Computed values

When P_i diffusion in Ni2Si (dinickel silicide) in Pnma (P replacing Si by kick-out at equilibrium, rate-limiting saddle for [010] diffusion, P first shell 5 Ni + 2 Si, Ni host atoms displaced off ideal sites) is calculated with r2SCAN meta-GGA, the QTAIM atomic charge q(P) is -0.79 e and the Bader atomic volume of phosphorus is 13.0 Å3.